We ran HSE06 on Hf3SnO8 (P-43m) and found that its lowest optical phonon at the zone centre (negative if imaginary) is 112.7 cm⁻¹. We ran PBEsol on Mg4SrBa (F-43m) and found that its lowest optical phonon at the zone centre (negative if imaginary) is 91.74 cm⁻¹, its electron-phonon coupling constant λ is 0.466 and its electrons' mean free path at 300 K is 4.595 nm. When Pt7PdGe2 (Cm) is calculated with PBEsol, the lowest optical phonon at the zone centre (negative if imaginary) is 49.99 cm⁻¹. We ran r²SCAN on AgCu3Ba2O4 (C2/m) (at 4.5 GPa) and found that its lowest optical phonon at the zone centre (negative if imaginary) is 18.56 cm⁻¹. When Cd2Pb2S3Te (Cm) is calculated with PBEsol (remark: doubtful: this method may have relaxed the cell to another structure than the given one), the lowest optical phonon at the zone centre (negative if imaginary) is 42.57 cm⁻¹. When L12 Pt3Ti (Pm-3m) is calculated with PBEsol, the lowest optical phonon at the zone centre (negative if imaginary) is 106.6 cm⁻¹. We ran HSE06 on LaAuGa6 (P4/mmm) (+2% biaxial strain in the (100) plane) and found that its lowest optical phonon at the zone centre (negative if imaginary) is 43.24 cm⁻¹. When Ga3InAs3Sb (P3m1) is calculated with HSE06, the lowest optical phonon at the zone centre (negative if imaginary) is 41.49 cm⁻¹. When Al6CuTi (Fm-3m) is calculated with PET-OMAD-S (machine-learned potential), the lowest optical phonon at the zone centre (negative if imaginary) is 32.03 cm⁻¹. When Mg2HgZn2O5 (R3m) (at 3 GPa) is calculated with PBEsol, the lowest optical phonon at the zone centre (negative if imaginary) is 17.08 cm⁻¹. We ran r²SCAN on CaLaNi2Si4 (Amm2) (at 4 GPa) and found that its lowest optical phonon at the zone centre (negative if imaginary) is 120.6 cm⁻¹. When BiCa2SbO6 (C2/m) (on the lattice of Ca2InSbO6) is calculated with Hartree-Fock+SOC, the lowest optical phonon at the zone centre (negative if imaginary) is 10.07 cm⁻¹.